DFT results

Calculations on Hf3ZrNi2Ge2Si2 [Cm] with SevenNet-l3i5 (machine-learned potential) yield a shear modulus (Hill average) of 65.50 GPa, a Young's modulus (Hill average) of 172.7 GPa, a highest zone-centre vibration of the computed cell of 400.1 cm⁻¹, an energy of mixing from Hf2NiGeSi and Zr2NiGeSi in the C2/m structure of 8.198 meV/atom, a Poisson's ratio (Hill average) of 0.319 and a longitudinal speed of sound in a polycrystal of 5.044 km/s. Calculations on selenium on the sulfur site in Co2AgS4 [I4_1/amd] (1 in 16) with DFT (PBEsol) yield a lattice constant a of 6.806 Å, a lattice constant c of 9.624 Å, a mean distance from the doped site to its 4 nearest neighbours of 2.377 Å and a change in volume per atom of 0.992 %. Calculations on Sr2ScO3Cl [P4/nmm] with vdW-DF2 yield a calculated band gap of 4.00 eV. With r2SCAN meta-GGA, we obtain for a (100) slab of LiAg3Cl4 [I-42m] (11.6 Å film) a surface energy of 0.30 J/m2.